Compound, Space group, Theory, Remark, Total energy minus that of the C2/m configuration in which 50% of pairs are unlike [meV atom⁻¹]
Hf3CN2, C2/m, WC, doubtful: it includes the strain energy of another functional's geometry, 9.224